## 4H-SiC(0001), with one OH on each top Si atom, reaction O-H* + Hf(NMe2)4 → O-Hf(NMe2)3* + HNMe2 (first ligand exchange), 0.98 nm² cell
transition-state theory on HSE06-D3(BJ)//r2SCAN+rVV10 results
remark: r2SCAN+rVV10 missed its lab check on barriers; a barrierless path may exist; a lower path may exist; on the hexagonally stacked one of this polytype's two terraces
log10 of the rate coefficient in s⁻¹ for crossing the barrier out of the adsorbed state at 100 °C: 10.8
log10 of the rate coefficient in s⁻¹ for crossing the barrier out of the adsorbed state at 200 °C: 11.2
log10 of the rate coefficient in s⁻¹ for crossing the barrier out of the adsorbed state at 300 °C: 11.5
log10 of the rate coefficient in s⁻¹ for crossing the barrier out of the adsorbed state at 400 °C: 11.7

## a-InGaZnO4 (low density, 5.53 g/cc), O atom (of a hydroxyl; neighbours Ga at 1.95 Å (which has 4 O), Zn at 2.07 Å (5 O), Zn at 2.36 Å (5 O); H at 0.968 Å; 0.97 Å from the defect) at interstitial H (charge +1; as a hydroxyl; nearest metals Ga at 2.3 Å, Zn at 2.6 Å, Zn at 2.9 Å, Zn at 3.6 Å and Zn at 3.6 Å)
LAK on r2SCAN geometries results
remark: such values missed their lab check; a learned potential made the glass; includes a lasting rearrangement of the glass
C_Q(¹⁷O): -6.68 MHz
electric-field-gradient (EFG) asymmetry η: 0.36

## Cl-terminated (-111) surface of monoclinic HfO2 with 9.2 Cl atoms per nm², reaction HfBr4* → Hf vacancy + HfBr4(g) at a top Hf atom (originally bonded to 4 O and 3 Cl), periodic surface cell, 1.31 nm² in area
RPBE//r2SCAN+rVV10 results
remark: not checked against measurements; includes the strain of a crowded layer; may include a rearrangement of the surface
energy to desorb the etch product: -0.56 eV

## Hf-substituted wurtzite ZnO (cation-site fraction 4.17%) with compensating cation vacancies (cation-site fraction 4.17%), fully relaxed, single Zn44Hf2O48 SQS, single domain
r2SCAN results
remark: not checked against measurements
elastic modulus C11: 185 GPa
elastic modulus C12: 112 GPa
elastic modulus C13: 98 GPa
elastic modulus C33: 159 GPa
elastic modulus C44: 36 GPa

## hydrogen-covered GaN(0001), reaction SiH4(g) + H* → SiH3* + H2(g) (exchange with a surface group; the molecule's Si atom gives one of its own H atoms to the leaving group, and takes the surface's) at a surface Ga atom, H adatoms at 0.75 per surface atom, 1.05 nm² cell
ωB97M-V//r2SCAN+rVV10 results
remark: not checked against measurements
ΔE_ads before reaction (negative if bound): -0.63 eV
net reaction energy including product desorption, from separated reactants to separated products: -0.15 eV
energy of the adsorbed products relative to the separated reactants, before desorption: -0.41 eV
energy needed to release the adsorbed product into the gas phase: 0.26 eV

## Al3Sc(111) slab with one In atom substituted at the Al site 2.5 Å below its Al/Sc-terminated surface
r2SCAN+rVV10 on rescaled rev-vdW-DF2 geometries results
remark: the same calculation in rev-vdW-DF2 missed its lab check on pure metals
formation energy of substitutional In at the Al site relative to InH3(g) − 3/2 H2(g) and Al(s): -1.75 eV
segregation energy ΔE_seg referenced to a like site 4.9 Å beneath the surface (negative values favour this site): -0.03 eV

## gas-phase ion-pair formation e⁻ + Rh(thd)(CO) → Rh(thd)⁻ + CO⁺ + e⁻, thd: 2,2,6,6-tetramethyl-3,5-heptanedionato
r2SCAN-D4//ωB97X-D3(BJ) results
remark: not checked against measurements; a ground state's spin is unsure
thermochemical onset at 0 K: 15.71 eV

## gas-phase oxidative addition Ru(Me-amd)2(CO) + H2O → RuH(Me-amd)2(OH)(CO), Me-amd: N,N'-dimethylacetamidinate
ωB97X-D3(BJ) results
entropy change of the reaction at 298 K and 1 bar: -176.6 J/(mol K)
vibrational zero-point term in Δ_rH: 8.4 kJ/mol